Crystal; Symmetry; System; Theory; Work function Φ [eV]
Ga1 Ni3 Sc3(0 1 1) surface; Cmcm; non-spin-polarized; DFT (r2SCAN); 3.20
Co1 Mo1 P1(1 1 2) surface; Pnma; -; DFT (r2SCAN); 4.60
C4 Ru1 Sc3(1 0 0) surface; Immm; -; DFT (r2SCAN); 3.55
Gd1 Pd1 Zn1(1 1 2) surface; Pnma; -; DFT (r2SCAN); 3.60
As1 Cu1 Te1(0 0 1) surface; Pbcn; -; DFT (r2SCAN); 5.04
Co2 Ni3 Th1(1 0 0) surface; Cmmm; -; DFT (r2SCAN); 3.77
O2 Ti5(5 1 0) surface; C2/c; -; DFT (r2SCAN); 3.90
MnIr2Al4; R-3m; (11-20) surface; DFT (r2SCAN); 4.72
Co2 Mn1 Sn1(1 1 0) surface; Fm-3m; -; DFT-PBEsol; 4.59
B2 MnNi(2 1 0) surface; -; -; DFT (r2SCAN); 4.19
Mn2 Pb1 Rh1(1 1 2) surface; I-4m2; -; DFT (r2SCAN); 4.22
As1 Sc1 Ti1(0 0 1) surface; P4/nmm; -; DFT (r2SCAN); 2.33